[r2SCAN meta-GGA] non-crystalline In–Ga–Zn oxide with [In]:[Ga]:[Zn] = 2:1:2, Ga atom (bonded to 4 O at 1.80 to 1.98 Å), pristine, quenched model 6 (remark: such values missed their lab check; a learned potential made the glass): ⁷¹Ga quadrupolar coupling constant C_Q = 28.7 MHz, EFG tensor asymmetry = 0.59
[r2SCAN meta-GGA] amorphous GaZnO_x (Ga/Zn = 1/1), Ga atom (bonded to 4 O; 3.80 Å from the defect) at interstitial H (charge -1; as a hydroxyl; nearest metals Zn at 2.4 Å, Zn at 2.5 Å, Ga at 2.6 Å, Ga at 2.7 Å and Zn at 2.7 Å) (remark: such values missed their lab check; a learned potential made the glass; metals trap two of the electrons; includes a lasting rearrangement of the glass; the sign means little, as η is near 1): ⁷¹Ga quadrupolar coupling constant C_Q = -17.3 MHz, EFG tensor asymmetry = 0.91
[r2SCAN meta-GGA] amorphous In-Ga oxide (In:Ga = 3:1), Ga atom (bonded to 4 O; 3.38 Å from the defect) at interstitial H (charge -1; as H on metal; nearest metals Ga at 1.6 Å, Ga at 2.9 Å, In at 2.9 Å, In at 3.0 Å and Ga at 3.2 Å) (remark: such values missed their lab check; a learned potential made the glass; usually not the lowest form at this charge): ⁷¹Ga quadrupolar coupling constant C_Q = 24.6 MHz, EFG tensor asymmetry = 0.28
[r2SCAN meta-GGA] non-crystalline In–Ga–Zn oxide with [In]:[Ga]:[Zn] = 1:3:2, Ga atom (bonded to 5 O; to 4 O without the defect; 3.90 Å from the defect) at an O vacancy holding one H (charge +1; as H on metal; the missing O was bonded to 2 Ga and 1 Zn; nearest metals Ga at 1.8 Å, Zn at 2.0 Å, Ga at 2.8 Å, Zn at 3.3 Å and Ga at 3.5 Å) (remark: such values missed their lab check; a learned potential made the glass; includes a lasting rearrangement of the glass): ⁷¹Ga quadrupolar coupling constant C_Q = -13.3 MHz, EFG tensor asymmetry = 0.54
[r2SCAN meta-GGA] amorphous In-Ga-Zn oxide (In:Ga:Zn = 2:3:1), Ga atom (bonded to 4 O at 1.85 to 1.93 Å), defect-free, quenched sample 3 (remark: such values missed their lab check; a learned potential made the glass): ⁷¹Ga quadrupolar coupling constant C_Q = 23.6 MHz, EFG tensor asymmetry = 0.48
[LAK on r2SCAN geometries] amorphous InGaO_x (In/Ga = 1/5), Ga atom (bonded to 5 O; 3.76 Å from the defect) at interstitial H (charge +1; as a hydroxyl; nearest metals Ga at 2.3 Å, In at 2.6 Å, Ga at 2.7 Å, In at 2.9 Å and In at 2.9 Å) (remark: such values missed their lab check; a learned potential made the glass): ⁷¹Ga quadrupolar coupling constant C_Q = 21.9 MHz
[HSE06 on r2SCAN geometries] amorphous GaZnO_x (Ga/Zn = 2/1), Ga atom (bonded to 4 O; 2.95 Å from the defect) at an O vacancy holding one H (charge -1; as H on metal; the missing O was bonded to 2 Ga and 1 Zn; nearest metals Ga at 1.4 Å, Zn at 1.8 Å, Ga at 2.2 Å, Ga at 3.1 Å and Ga at 3.2 Å) (remark: such values missed their lab check; a learned potential made the glass; metals trap two of the electrons): ⁷¹Ga quadrupolar coupling constant C_Q = 21.4 MHz
[r2SCAN meta-GGA] amorphous In-Ga oxide (In:Ga = 2:1), Ga atom (bonded to 5 O; 3.81 Å from the defect) at an O vacancy holding one H (charge +1; as H on metal; the missing O was bonded to 4 In; nearest metals In at 2.0 Å, In at 2.2 Å, In at 2.3 Å, In at 2.6 Å and In at 3.6 Å) (remark: such values missed their lab check; a learned potential made the glass; the sign means little, as η is near 1): ⁷¹Ga quadrupolar coupling constant C_Q = -7.0 MHz, EFG tensor asymmetry = 0.95